First-principles data

the aqueous cleavage of the Zr-N bond of ZrF3-NH2 (a cluster model of the oxidised surface of a nitride of Zr) by F⁻ (3 further explicit waters, etchant at 1 mol/L, a path on which the metal first binds the new group) was studied in r²SCAN-D4/SMD//B3LYP-D4 (remark: this method missed its lab check; includes the metal's uptake of water; the metal may hold too few waters), where its Gibbs energy change ΔG for forming the prereaction complex from the separated reactants at 25 °C equals -132.5 kJ/mol, its G(TS1) − G(separated reactants) for Zr–F formation at 25 °C equals -108.7 kJ/mol, its intermediate free energy referenced to the free reactants (bond not yet broken, entering group other than water bonded to the metal, 25 °C) equals -170.3 kJ/mol, its free energy of the second transition state (Zr–N bond breaking) relative to the isolated reactants at 25 °C equals -126.0 kJ/mol and its Gibbs free energy of the product complex relative to the separated reactants at 25 °C equals -166.6 kJ/mol.
aqueous Si-Ge scission with F⁻ as the etching species (SiH2(GeH3)-GeH3 cluster for SiGe) (4 further explicit waters, etchant at 1 mol/L, associative path) was studied in r²SCAN-D4/SMD//B3LYP-D4 (remark: this method missed its lab check; no saddle was found, so a constrained structure stands in for it), where its free energy of the second transition state (Si–Ge bond breaking) relative to the isolated reactants at 25 °C equals 72.2 kJ/mol and its Gibbs free energy of TS3 (Si-O bond formation) relative to the separated reactants at 25 °C equals 74.1 kJ/mol.
Within HSE06 on r²SCAN+rVV10 geometries, zincblende Zn0.67Mg0.33O with 4.17% of the anion sites occupied by Se (stress-free, one quasi-random Zn32Mg16O46Se2 cell) (remark: not checked against measurements) is found to have an energy relative to the wurtzite-type (B4) structure of 28.6 meV per formula unit.
W-substituted 2H-MoSe2 (P63/mmc, 4.17% of Mo replaced, N_W = 6.7×10²⁰ cm⁻³) (bulk layered crystal, periodic array of neutral dopants, at the undoped r2SCAN+rVV10 lattice) was studied in r²SCAN+rVV10 (remark: not checked against measurements), where its direction-averaged linear strain of the lattice at zero stress equals 0.001 %, its lattice strain parallel to c on releasing the cell constraint equals 0.007 %, its linear strain transverse to c on releasing the cell constraint equals -0.002 %, its (Δa/a)/N_dopant equals 0.02 Å³ and its calculated strain-only band gap change ΔE_g on doping equals 0.000 eV.
Within r²SCAN on HSE06 geometries, a B-site vacancy next to an O-on-N substitution in h-BN (at the measured lattice, charge 0, spin 1, about C2v symmetry, nucleus: B with 3 N at 1.40 to 1.45 Å, 1.4 Å from the atom with the most spin, mean of 2 alike) is found to have a C_Q(¹¹B) of 3.52 MHz and a Voronoi atomic spin population ρ of 0.001 electrons.
Within r²SCAN-D4//ωB97X-D3(BJ), the pre-reactive complex in the gas-phase reaction of WF6 with Si(NH2)(OSiH3)3 to give W(NH2)F5 and SiF(OSiH3)3 (singlet; second reactant: a molecular model of an amino group on oxide; surface modeled: silicon oxynitride) (remark: not checked against measurements) is found to have an enthalpy at 298 K with respect to the infinitely separated reactants of -35.2 kJ/mol.
The reaction O-H* + TiCp(NMe2)3 → O-Ti(C5H5)(NMe2)2* + HNMe2 (first ligand exchange) on hydroxylated α-cristobalite SiO2(101) (single silanols, 4.9 OH/nm²) (1.63 nm² cell) was studied in rev-vdW-DF2//r²SCAN+rVV10 (remark: r2SCAN+rVV10 missed its lab check on barriers; a barrierless path may exist; a higher saddle may lie on the way; includes a rearrangement after desorption; the saddle covers only a later part of the step), where its effective barrier with desorption included (largest climb from any state to a later one along the reaction path) equals 0.26 eV.
Within r²SCAN + harmonic transition-state theory, interstitial Br (Br_{i}) diffusion in hexagonal Ti5Si3 (P6_3/mcm) (in the fastest direction, along [001], under 1 bar of Br2, as if the solution stayed dilute and no compound formed) (remark: not checked against measurements; one saddle of the network is mostly a move of host atoms, with an assumed prefactor) is found to have a base-10 logarithm of the permeability in atoms per meter per second at 100 °C of -18.9, a base-10 logarithm of the permeability in atoms per meter per second at 400 °C of -3.2 and a base-10 logarithm of the permeability in atoms per meter per second at 800 °C of 4.2.
A surface Ga atom (bonded to 3 O, and to N of the adsorbate; 0.9 Å below the adsorbate-free surface's top heavy atom) beside reacted Hf(NEtMe)4 (turned into C12H33HfN4 (with H from the slab, on Ga and O)) on amorphous InGaZnO4 with 6.9 OH per nm² (coverage 0.43 per nm²) was studied in PBEsol ΔSCF on r²SCAN+rVV10 geometries (remark: its lab check passed, but had no case like this; one small patch, and a learned potential made the glass; the surface is metastable, as it has a lower form; other products may be lower), where its binding energy offset of the gallium 2p3/2 photoemission peak from the substrate's own peak equals 0.20 eV.
Within r²SCAN on HSE06 geometries, a Be interstitial defect in Si (charge +1, spin 1/2, about D3d symmetry, nucleus: Si with 4 Si at 2.35 to 2.36 Å, 5.25 Å from the atom with the most spin, mean of 6 alike) (remark: the isotropic part lacks core polarization) is found to have an isotropic hyperfine interaction with the ²⁹Si nucleus of -9.46 MHz and a silicon-29 dipolar hyperfine coupling constant (A∥ − A_iso)/2 of -0.32 MHz.
An O atom (bonded to 2 In and 2 Zn; 2.63 Å from the defect) at interstitial H (charge +1; as a hydroxyl; nearest metals Zn at 2.3 Å, Zn at 2.3 Å, Zn at 2.6 Å, Zn at 2.9 Å and In at 3.0 Å) in amorphous indium zinc oxide with an atomic In:Zn ratio of 1:1 was studied in HSE06 on r²SCAN geometries (remark: such values missed their lab check; a learned potential made the glass), where its C_Q (e²qQ/h) of ¹⁷O equals -1.53 MHz.
A Ga atom (bonded to 4 O; to 5 O without the defect; 2.02 Å from the defect) at an O vacancy (charge +2; the missing O was bonded to 2 Ga and 2 Zn; nearest metals Ga at 1.8 Å, Ga at 2.0 Å, Zn at 2.1 Å, Zn at 2.6 Å and Zn at 3.4 Å) in amorphous gallium zinc oxide with an atomic Ga:Zn ratio of 1:1 was studied in HSE06 on r²SCAN geometries (remark: such values missed their lab check; a learned potential made the glass), where its quadrupole interaction constant C_Q of the ⁷¹Ga nucleus equals -13.9 MHz.
A Ga atom (bonded to 4 O at 1.82 to 1.90 Å) in amorphous In-Ga-Zn oxide (In:Ga:Zn = 1:1:2) (defect-free, quenched sample 8) was studied in r2SCAN meta-GGA (remark: such values missed their lab check; a learned potential made the glass), where its quadrupole interaction constant C_Q of the ⁷¹Ga nucleus equals 10.5 MHz and its quadrupolar asymmetry parameter η_Q equals 0.68.
An O atom (bonded to 3 In; to 4 In without the defect; 2.52 Å from the defect) at interstitial H (charge -1; as H on metal; nearest metals In at 1.8 Å, In at 1.9 Å, In at 2.9 Å, In at 3.0 Å and Ga at 3.7 Å) in amorphous In-Ga oxide (In:Ga = 2:1) was studied in r2SCAN meta-GGA (remark: such values missed their lab check; a learned potential made the glass; usually not the lowest form at this charge), where its C_Q (e²qQ/h) of ¹⁷O equals 2.97 MHz and its quadrupolar asymmetry parameter η_Q equals 0.43.
Within G0W0@ωB97X-D3(BJ)//ωB97X-D3(BJ), gaseous TaEtCl2 (name: dichloro(ethyl)tantalum) (remark: not checked against measurements; a ground state's spin is unsure) is found to have an IE of occupied level 7, numbered from the top with degenerate levels merged of 12.7 eV, an IE of occupied level 8, numbered from the top with degenerate levels merged of 13.0 eV, an IE of occupied level 9, numbered from the top with degenerate levels merged of 13.2 eV, an IE of occupied level 10, numbered from the top with degenerate levels merged of 14.1 eV, an IE of occupied level 11, numbered from the top with degenerate levels merged of 14.7 eV and an IE of occupied level 12, numbered from the top with degenerate levels merged of 15.4 eV.
adsorbed CH3 on the Al-terminated γ-phase TiAl(110) slab with a preadsorbed Ti coverage of 19.0 nm⁻² (1.37 nm² cell) was studied in rev-vdW-DF2 (remark: the surface itself rearranges; the layer rearranges into a lower form than its reference), where its adsorbate-induced work function change equals -0.15 eV and its highest-frequency harmonic mode of the adsorbate equals 2839 1/cm.
Within HSE06 hybrid DFT, an H interstitial near where Al2O3 meets the (110) face of In0.5Ga0.5As (0.1 Å into the In0.5Ga0.5As from interface 2, the lower (110) face of In0.5Ga0.5As against Al2O3, bonded to 1 As at charge +1, bonded to 1 Ga at charge -1, Fermi level at the VBM of In0.5Ga0.5As, against H2 molecules) (remark: one site in one model; not checked against measurements) is found to have a formation energy (q = 0) of 1.17 eV and a formation energy (q = -1) of 1.21 eV.
CH3CH(CH3)OH(ads) → CH3C(CH3)OH(ads) + H(ads) on Ru(0001) at a PF3 precoverage of 2.9 nm⁻² (1.02 nm² cell) was studied in RPBE//rev-vdW-DF2 (remark: any barrier to entering the layer is left out), where its transition-state energy relative to the gas-phase reactant equals 1.24 eV.
An H atom (neighbours Ga at 1.67 Å (which has 3 O), In at 1.82 Å (3 O); nearest O at 2.62 and 2.67 Å) at an O vacancy holding one H (charge +1; as H on metal; the missing O was bonded to 2 In and 1 Ga; nearest metals Ga at 1.9 Å, In at 1.9 Å, In at 2.5 Å, Ga at 2.9 Å and Zn at 3.0 Å) in a-In–Ga–Zn–O with cation ratio In:Ga:Zn = 2:3:1 was studied in HSE06 on r²SCAN geometries (remark: such values missed their lab check, which had only other elements; a learned potential made the glass), where its electric quadrupole coupling constant C_Q of the ²H nucleus equals 0.100 MHz and its quadrupolar asymmetry parameter η_Q equals 0.09.
V at the Cu/TaN coincidence phase boundary, (111) plane of Cu against the N-terminated (0001) plane of WC-type TaN (one solute atom per 0.66 nm², matched at 4:3 surface cells, rotated by 30°, TaN strained by -0.6% and -0.6%) was studied in RPBE (remark: the same calculation in r2SCAN missed its lab check; an idealized interface, with no sites tried inside the TaN; the two sides sheared, so it depends on the coverage; the fracture surfaces are metastable), where its Rice-Wang strengthening energy per solute atom (positive = strengthening, negative = embrittling), solute remaining on the TaN surface equals -0.31 eV.
interstitial C near the interface of Al2O3 on 4H-SiC(0001) (5.4 Å into the 4H-SiC from interface 2, the C face, (000-1), of 4H-SiC against Al2O3, bonded to 1 C + 2 Si at charge +2, bonded to 4 Si at charge -2) was studied in HISS (remark: one site in one model; its depth differs with its charge; the same calculation in HSE06 missed its lab check), where its effective electron correlation energy, U_eff, of the defect in charge state +1 equals 0.75 eV and its effective electron correlation energy, U_eff, of the defect in charge state 0 equals 1.39 eV.
an M-phase (P21/c) HfO2 (001) film with 6 layers of metal ions and vacuum on both sides (2×1 cell, bare, doped with 1 N for O and 1 F for O per 53 Å² cell, dopants in the outermost cation layer) was studied in LDA on r²SCAN+rVV10 geometries (remark: not checked against measurements), where its ΔE_sol for host + HF + NH3 → N-doped host + H2O equals 0.932 eV per N and its doping-induced change in the vacuum level difference (dopant-side surface minus opposite surface) equals -0.48 eV.
Within DFT-LDA, a (001)-oriented SrTiO3/SrZrO3 perovskite superlattice (3 and 1 cation planes in turn, stress-free, space group Pc, pseudocubic axes a ≤ b) (remark: the same calculation in PBEsol on the r2SCAN+rVV10 structure missed its lab check; its symmetry isn't settled) is found to have an optical dielectric constant along the a axis of 5.73, a clamped-ion permittivity along the b axis of 5.73 and a high-frequency relative permittivity parallel to the c axis of 5.78.
Within PBEsol on HSE06 geometries, a Zr-site vacancy next to a W-on-Hf substitution in HfZrO4 (Pc) (polar orthorhombic phase, Hf and Zr in alternate (001) planes, charge -3, spin 1/2, about C1 symmetry, nucleus: W with 7 O at 1.77 to 2.50 Å, part of the defect and with the most spin) (remark: transition-metal guests' couplings missed their lab check; much of the isotropic part may be the PAW potential's error; the PAW potential made test molecules' isotropic parts too large; the orbital term is left out, and may be large; the isotropic part lacks core polarization) is found to have a ¹⁸³W Fermi contact coupling a_iso of -90.7 MHz.